harmonic transition-state theory on RPBE//rev-vdW-DF2 predicts that the reaction C5H6* → C5H5* + H* on the Ir(211) surface has a log10 of the forward rate coefficient in s⁻¹ at 200 °C of 4.5, a log10 of the forward rate coefficient in s⁻¹ at 300 °C of 5.9, a log10 of the forward rate coefficient in s⁻¹ at 400 °C of 7.0, a log10 of the site-normalized backward rate constant in s⁻¹ at unit coverages, 300 °C of 3.8 and a log10 of the probability of reaction per surface impingement from the gas at 300 °C of 0.0.